According to r²SCAN on HSE06 geometries, copper substituting for zinc complexed with lithium substituting for zinc (Cu_Zn–Li_Zn) in O1 Zn1 (charge 0, spin 1, about Cs symmetry, nucleus: Zn with 4 O at 1.95 to 2.04 Å, 3.23 Å from the atom with the most spin, mean of 2 alike) has a ⁶⁷Zn quadrupolar coupling constant CQ of 11.1 MHz and a spin density integrated over the atom's Voronoi cell of 0.008 electrons.